Calculated properties

Formula & Symmetry & Functional & Remark & Result \\
\hline
PbCdCoO4 & Imma & r2SCAN+U & - & effective electron mass in the b direction 0.26 m_0; c-axis electron effective mass 0.28 m_0; m$_e$* along a 0.30 m_0 \\
orthorhombic yttrium nickel boride (Y$_3$NiB$_7$) & No. 63 & r²SCAN & - & DOS at the Fermi level 0.34 per eV per atom \\
monoclinic rubidium potassium vanadium chloride (RbKVCl$_6$) & No. 5 & r2SCAN+U+rVV10 & - & hull distance 104 meV atom⁻¹; density 2.27 g/cm^3 \\
rhombohedral lanthanum copper aluminum germanide (LaCuAl$_4$Ge$_2$) & No. 166 & r²SCAN & - & number of electrons in occupied 3p states per Al atom 2.1; barycentre of the filled part of the Al 3p band referenced to the Fermi energy -4.16 eV; number of electrons in occupied 4s states per Ge atom 1.2; barycentre of the filled part of the Ge 4s band referenced to the Fermi energy -9.07 eV; number of electrons in occupied 4p states per Ge atom 3.1; barycentre of the filled part of the Ge 4p band referenced to the Fermi energy -3.13 eV \\
cubic ScCoIrIn intermetallic & No. 216 & r²SCAN & - & theoretical band gap with SOC 0.00 eV \\
Sc6Ni5Cu & Cmmm & r²SCAN & - & hyperbolic bandwidth 0.00 eV; mean interband ε″ (800–2500 nm) 12 \\
tetragonal Ta$_5$RhIr$_4$ intermetallic & No. 123 & r²SCAN & - & resistivity–mean free path product along the worst axis 9.26 ×10⁻¹⁶ Ω m² \\
monoclinic barium titanium oxide (Ba$_3$Ti$_{20}$O$_{40}$) & No. 12 & r2SCAN+U & - & magnetization M 0.03 μB/atom \\
H-type lanthanum pyrosilicate & No. 2 & r²SCAN & - & elastic tensor component C$_{11}$ 206 GPa; elastic tensor component C$_{12}$ 82.2 GPa; elastic tensor component C$_{13}$ 93.7 GPa; elastic tensor component C$_{22}$ 219 GPa; elastic tensor component C$_{23}$ 79.1 GPa; elastic tensor component C$_{33}$ 196 GPa \\
monoclinic Ag$_2$BaGeSeS$_3$ & No. 8 & r2SCAN+rVV10 & - & electric field gradient V$_{zz}$ at Ag 11.4 ×10²¹ V/m²; (V$_{xx}$ − V$_{yy}$)/V$_{zz}$ at the Ag site 0.04; electric field gradient V$_{zz}$ at Ba -2.30 ×10²¹ V/m²; (V$_{xx}$ − V$_{yy}$)/V$_{zz}$ at the Ba site 0.13; absolute value of eQV_zz/h at the barium nucleus 13.1 MHz; highest zero-field quadrupole resonance frequency of the Ba nuclei 6.57 MHz \\
orthorhombic strontium silver aluminum sulfide (SrAg$_2$AlS$_4$) & No. 23 & r²SCAN & - & bulk modulus B 58 GPa \\
tetragonal Mo$_2$NiB$_2$ (molybdenum nickel boride) & No. 127 & r²SCAN & - & elastic tensor component C$_{11}$ 432 GPa; elastic tensor component C$_{12}$ 253 GPa; elastic tensor component C$_{13}$ 240 GPa; elastic tensor component C$_{33}$ 483 GPa; elastic tensor component C$_{44}$ 244 GPa; elastic tensor component C$_{66}$ 189 GPa \\
rhombohedral Hf$_3$WAl$_8$ intermetallic & No. 160 & r²SCAN & - & Im ε$_{inter}$ at ħω = 3 eV 19; Im ε$_{inter}$ at ħω = 5 eV 11 \\
orthorhombic calcium nickel phosphide (Ca$_2$Ni$_7$P$_4$) & No. 31 & r²SCAN & - & E$_f$ -0.79 eV/atom \\
La2NHTe & I-4m2 & r²SCAN & - & theoretical band gap 1.07 eV \\
VPd5Au2 & Pbam & r²SCAN & - & number of electrons in occupied 3d states per V atom 3.6; barycentre of the filled part of the V 3d band referenced to the Fermi energy -1.80 eV; number of electrons in occupied 4d states per Pd atom 9.4; barycentre of the filled part of the Pd 4d band referenced to the Fermi energy -2.53 eV; number of electrons in occupied 5d states per Au atom 9.7; barycentre of the filled part of the Au 5d band referenced to the Fermi energy -4.50 eV \\
Cr2UTcO8 & Cmmm & r2SCAN+U shifted to the HSE06 gap & - & theoretical excess of the optical onset over the energy gap 0.66 eV; energy at which direct absorption first reaches 10 per micrometre 2.25 eV; α$_{dir}$(589 nm) 6.9 per μm; η$_{max}$ of an ideal 0.5 μm thick solar cell (direct transitions only) 15.8 % \\
rhombohedral cesium yttrium scandium telluride (Cs$_4$Y$_3$ScTe$_8$) & No. 166 & r2SCAN+rVV10 & - & mean atomic volume 38.1 Å3/atom \\
monoclinic Pt$_2$La$_6$AsSe$_3$ & No. 12 & r2SCAN+rVV10 & - & DOS at the Fermi level 0.70 per eV per atom \\
LaNd5N6 & C2/m & r²SCAN & - & average Bader volume per La atom 19.3 Å^3; average Bader volume per Nd atom 17.8 Å^3; average Bader volume per N atom 16.7 Å^3 \\
tetragonal strontium lead manganese chloride (SrPbMn$_2$Cl$_8$) & No. 119 & r2SCAN+U+rVV10 & - & theoretical band gap 4.11 eV \\
tetragonal CaAu$_4$Al$_3$ intermetallic & No. 123 & r²SCAN & - & average Bader charge of Ca 1.45 e; average Bader charge of Au -1.43 e; average Bader charge of Al 1.43 e \\
trigonal cesium copper manganese chloride (CsCuMn$_2$Cl$_8$) & No. 147 & r2SCAN+U+rVV10 & - & on-site magnetic moment m_Cu -0.72 μ_B; on-site magnetic moment m_Mn 4.16 μ_B \\
orthorhombic Cs$_5$As$_2$Cl$_2$ & No. 64 & r2SCAN+rVV10 & - & m$_e$* (DOS) 3.9 m_0; effective density of states in the conduction band at 300 K 1.9e+20 cm⁻³; energy offset of the next same-spin conduction band 0.00 eV; valence-band hole effective mass 32 m_0; m$_h$* (DOS) 13 m_0; effective DOS N$_v$ (T = 300 K) 1.2e+21 cm⁻³ \\
hexagonal Mg$_3$Rh$_2$PdSn$_3$ intermetallic & No. 189 & r²SCAN & - & DOS at the Fermi level 0.21 per eV per atom \\
tetragonal manganese iridium oxide (MnIrO$_4$) & No. 109 & HSE & - & theoretical band gap in one spin channel 2.40 eV \\
monoclinic AgBiO$_5$As & No. 15 & r²SCAN & - & E$_f$ -1.02 eV/atom \\
orthorhombic Sc$_6$CrRu$_5$ intermetallic & No. 65 & r²SCAN & - & magnetization M 0.00 μB/atom \\
triclinic potassium thallium titanium chloride (K$_2$TlTiCl$_6$) & No. 2 & r2SCAN+U+rVV10 & - & effective DOS N$_v$ (T = 300 K) 3e+20 cm⁻³; energy offset ΔE to the next same-spin valence band 1.05 eV; E$_{VBM}$ − E$_{VBM}$(opposite spin) 1.11 eV \\
tetragonal MnPd$_6$Al intermetallic & No. 123 & r²SCAN & - & electric field gradient V$_{zz}$ at Mn 0.13 ×10²¹ V/m²; (V$_{xx}$ − V$_{yy}$)/V$_{zz}$ at the Mn site 0.00; absolute value of eQV_zz/h at the manganese nucleus 1.05 MHz; highest zero-field quadrupole resonance frequency of the Mn nuclei 0.314 MHz; electric field gradient V$_{zz}$ at Al -0.25 ×10²¹ V/m²; (V$_{xx}$ − V$_{yy}$)/V$_{zz}$ at the Al site 0.00 \\
rhombohedral Li$_{3}$N$_{4}$O$_{12}$Rb & #155 & r²SCAN & - & effective mass of electrons 3.40 m_0 \\
tetragonal Bi$_{2}$IrZr$_{4}$ & I4/mcm & r²SCAN & metallic, and in good metals electrons carry most of the heat & B/G 1.74; longitudinal wave speed c$_L$ 4.04 km/s; speed of sound (transverse waves) 2.31 km/s; average speed of sound 2.56 km/s; characteristic Debye temperature Θ 264 K; lower limit of lattice thermal conductivity 0.58 W/m·K \\